DFT results

LAK on r2SCAN geometries run on amorphous indium-gallium oxide (1:1 In:Ga), Ga atom (neighbours O at 1.82, 1.83 and 1.90 Å; H at 1.62 Å; nearest metal Ga at 3.15 Å; 1.62 Å from the defect) at an O vacancy holding one H (charge +1; as H on metal; the missing O was bonded to 1 In and 2 Ga; nearest metals Ga at 1.7 Å, In at 2.2 Å, Ga at 2.8 Å, In at 3.4 Å and Ga at 3.6 Å) (remark: such values missed their lab check; a learned potential made the glass; includes a lasting rearrangement of the glass) finished: NQCC C_Q for Ga-71 = 16.9 MHz, η (EFG) = 0.66
r2SCAN meta-GGA run on amorphous In-Ga-Zn oxide (In:Ga:Zn = 2:3:1), Ga atom (bonded to 4 O; 3.63 Å from the defect) at an O vacancy holding one H (charge -1; as H on metal; the missing O was bonded to 1 In and 2 Ga; nearest metals Ga at 1.6 Å, Ga at 2.2 Å, In at 2.5 Å, Ga at 2.7 Å and Ga at 3.5 Å) (remark: such values missed their lab check; a learned potential made the glass; it may ionize in a larger cell; metals trap two of the electrons, and in HSE06 such forms are almost never as stable as charge +1) finished: NQCC C_Q for Ga-71 = 22.5 MHz, η (EFG) = 0.58